Calculated properties

Within TPSS, MgSnO3 (Cmcm) (remark: doubtful) is found to have a hole mass (harmonic mean over directions) of 2.016 m_e.
Within HSE06 hybrid DFT, monoclinic RbZn₂Cl₅ (C2, No. 5) (remark: doubtful) is found to have a hole mass (harmonic mean over directions) of 2.112 m_e.
Within r2SCAN+rVV10, monoclinic SbAlCl₆ (C2/m, No. 12) is found to have a hole mass (harmonic mean over directions) of 2.396 m_e.
Within DFT-LDA, tetragonal Pb₃Cd₂S₅ (I4/mmm, No. 139) ((100) plane strained biaxially by +1.5%, remaining dimensions unchanged) is found to have a hole mass (harmonic mean over directions) of 0.261 m_e.
Hg2Cd2S3Se (Pmm2) was studied in SCAN, where its hole mass (harmonic mean over directions) equals 0.119 m_e and its median energy of the optical transitions equals 4.011 eV.
Within r2SCAN meta-GGA, tetragonal Na₂LaReN₄ (I4̄, No. 82) is found to have a hole mass (harmonic mean over directions) of 2.444 m_e.
Within PBEsol+D3, Ag3PS4 (Pmn21) (-3.6% uniaxial strain along [010]) (remark: doubtful) is found to have a hole mass (harmonic mean over directions) of 0.778 m_e.
Within r2SCAN meta-GGA, KAlSe2 (I4/mcm) (-2.4% biaxial strain in the (001) plane) (remark: doubtful) is found to have a hole mass (harmonic mean over directions) of 0.794 m_e.
Within r2SCAN meta-GGA, trigonal ordered Mg₀.₅Zn₀.₅Se (P3m1, No. 156) is found to have a hole mass (harmonic mean over directions) of 0.425 m_e.
tetragonal MgHg₂ZnTe₄ (P4̄m2, No. 115) was studied in r2SCAN meta-GGA, where its hole mass (harmonic mean over directions) equals 0.162 m_e.
Within DFT (PBEsol), orthorhombic Cs₂PdS₂ (Cmc2₁, No. 36) is found to have a hole mass (harmonic mean over directions) of 1.274 m_e.
SrPtF6 (Fm-3m) (+4.5% biaxial strain in the (001) plane, other dimensions held) was studied in r2SCAN meta-GGA (remark: doubtful), where its hole mass (harmonic mean over directions) equals 7.742 m_e.
rhombohedral CoIn₂TiO₆ (R3, No. 146) was studied in r2SCAN meta-GGA (remark: doubtful), where its hole mass (harmonic mean over directions) equals 4.963 m_e.
tetragonal TlLiHgTe₂ (I4̄m2, No. 119) was studied in AM05, where its hole mass (harmonic mean over directions) equals 0.304 m_e, its shear modulus (Hill average) equals 8.74 GPa, its Young's modulus (Hill average) equals 23.82 GPa, its elastic constant C11 equals 52.14 GPa and its elastic constant C12 equals 12.57 GPa.
Within GAM, trigonal Ga₂Sc₄N₃P₃ (P3m1, No. 156) is found to have a hole mass (harmonic mean over directions) of 0.406 m_e.
Within r2SCAN meta-GGA, monoclinic Y₂ScAlN₄ (C2/m, No. 12) is found to have a hole mass (harmonic mean over directions) of 0.440 m_e, a shear modulus (Hill average) of 113.1 GPa, a Young's modulus (Hill average) of 283.0 GPa, a Poisson's ratio (Hill average) of 0.251 and a longitudinal speed of sound in a polycrystal of 8.116 km/s.
Within HSE06+D3, monoclinic FeNb₂S₆ (Cm, No. 8) (remark: doubtful) is found to have a hole mass (harmonic mean over directions) of 1.928 m_e.
orthorhombic ScHfNO₂ (I2₁2₁2₁, No. 24) was studied in mBEEF, where its hole mass (harmonic mean over directions) equals 0.952 m_e.
triclinic C₂₆H₂₆S₂ (P1̄, No. 2) was studied in rVV10, where its hole mass (harmonic mean over directions) equals 1.935 m_e.
monoclinic Mg₂PbO₄ (C2/m, No. 12) was studied in DFT (PBEsol) (remark: doubtful), where its hole mass (harmonic mean over directions) equals 2.228 m_e.
cubic beryllia (BeO) (Fm3̄m, No. 225) was studied in revTPSS, where its hole mass (harmonic mean over directions) equals 0.958 m_e.
Within optB88-vdW, orthorhombic lead(II,IV) oxide (Pb₃O₄) (Pbam, No. 55) (under uniaxial strain of +1% in the [100] direction, other dimensions fixed) is found to have a hole mass (harmonic mean over directions) of 0.591 m_e.
Ga4TaNb3O16 (C2) (-1.2% uniaxial strain along [001]) was studied in DFT (PBEsol) (remark: doubtful), where its hole mass (harmonic mean over directions) equals 2.032 m_e.
Within r2SCAN+D3(BJ), triclinic ordered Cd₀.₃₇₅Hg₀.₆₂₅O (P1, No. 1) (at 2 gigapascals) (remark: doubtful) is found to have a hole mass (harmonic mean over directions) of 1.350 m_e.